Within DFT (r2SCAN), TaWAu8 in Cmmm is found to have an enthalpy of formation of 0.05 eV atom⁻¹.
Within DFT (r2SCAN), ordered Mg0.5Zn0.5O in Cmmm is found to have a directionally averaged lattice thermal conductivity κL at 300 K of 28.43 W/(m·K) and an orientation-averaged phonon thermal conductivity at 300 K for isotopically pure material of 30.16 W/(m·K).